Simulation summary

In0.125Al0.6875Ga0.1875N/InxAl1−xN (x = 0.25) heterojunction on GaN(0001) by HSE06 + SOC -> calculated Eg(second layer) 3.569 eV